First-principles data

BPt (I4/mmm, #139) by r2SCAN+D3(BJ)-ATM+SOC → DOS within ~0.2 eV of EF 0.097 states/eV per atom
CoPt (R3m, #160), (11-20) surface plane, 5.3 Å slab by r2SCAN → DOS within ~0.2 eV of EF 0.905 states/eV per atom, spin polarisation in the vicinity of the Fermi level -36.36 %, largest atomic spin magnetic moment 2.250 μ_B
Ni3Sn (I4/mmm, #139), (100) surface plane, 3.8 Å slab by r2SCAN (remark: doubtful: the average over energy may be far from the value at the Fermi level itself, and can even change the other way) → DOS within ~0.2 eV of EF 1.333 states/eV per atom
ScNiGa2 (Cmcm) by r2SCAN → DOS within ~0.2 eV of EF 0.362 states/eV per atom
HfZr2Ga2 (P4/mbm), (100) surface, 7.2 Å film by PBEsol → DOS within ~0.2 eV of EF 1.398 states/eV per atom
Bi2Eu3F4S4 (I4/mmm, #139), nanosheet, 2-layer stack by HSE06+D3(BJ) → DOS within ~0.2 eV of EF 0.514 states/eV per atom, spin polarisation in the vicinity of the Fermi level 79.28 %, largest atomic spin magnetic moment 6.873 μ_B
AlCuIrNi (F-43m, #216) by HISS → DOS within ~0.2 eV of EF 0.292 states/eV per atom, mean Fermi speed 7.028 10⁵ m/s
CaPdAs2 (Cmcm), (001) surface, 9.3 Å film by r2SCAN → DOS within ~0.2 eV of EF 0.522 states/eV per atom
Ga2Y3Zn (P4/mmm, #123) by HSE06 (remark: doubtful) → DOS within ~0.2 eV of EF 0.385 states/eV per atom
As2CuY2 (P63/mmc, #194), (11-20) surface plane, 8.1 Å slab by LDA (VWN) → DOS within ~0.2 eV of EF 0.555 states/eV per atom
NbTi5C6 (C2/m), (010) surface, 9.2 Å film by PBEsol → DOS within ~0.2 eV of EF 0.430 states/eV per atom
NTi2 (P-31m, #162) by r2SCAN → DOS within ~0.2 eV of EF 0.758 states/eV per atom
CaNi4Si6 (I-42m, #121), (001) surface plane, 12.6 Å slab by LDA → DOS within ~0.2 eV of EF 0.352 states/eV per atom
CaPd2Sb (Pnma, #62), (110) surface plane, 7.8 Å slab by HSE06 → DOS within ~0.2 eV of EF 0.489 states/eV per atom
NbTa11 (Cmmm, #65), (010) surface plane, 13.9 Å slab by optPBE-vdW → DOS within ~0.2 eV of EF 1.345 states/eV per atom
BiCuZn (F-43m, #216), (110) surface plane, 10.9 Å slab by BEEF-vdW → DOS within ~0.2 eV of EF 0.392 states/eV per atom
Ir5V (Cmmm, #65) by rMS-RPBEl → DOS within ~0.2 eV of EF 0.617 states/eV per atom
SrAu2Ga2Sn (P-3m1), (11-20) surface, 4.5 Å film by r2SCAN → DOS within ~0.2 eV of EF 0.523 states/eV per atom
CuPbY (P63mc, #186), (10-10) surface plane, 11.8 Å slab by PBEsol → DOS within ~0.2 eV of EF 0.503 states/eV per atom
Cu2GeSe2Te (Imm2, #44) by SCAN+rVV10 → DOS within ~0.2 eV of EF 0.058 states/eV per atom
As2NiY2 (P63/mmc, #194) by PBEsol → DOS within ~0.2 eV of EF 0.287 states/eV per atom, Voigt–Reuss–Hill shear modulus 54.37 GPa, Young's modulus E in the Hill approximation 138.8 GPa, C11 182.2 GPa, C12 80.33 GPa, C13 71.77 GPa
IrTe6V2 (C2/m, #12) by HSEsol → DOS within ~0.2 eV of EF 0.233 states/eV per atom, spin polarisation in the vicinity of the Fermi level 16.14 %, largest atomic spin magnetic moment 2.189 μ_B
MoN2Zr (Pnma, #62), (010) surface plane, 6.1 Å slab by r2SCAN → DOS within ~0.2 eV of EF 0.438 states/eV per atom
Mn2Co (I41/amd), (001) surface, 5.2 Å film by r2SCAN (remark: not the ground state) → DOS within ~0.2 eV of EF 0.559 states/eV per atom, spin polarisation in the vicinity of the Fermi level -21.15 %, largest atomic spin magnetic moment 4.138 μ_B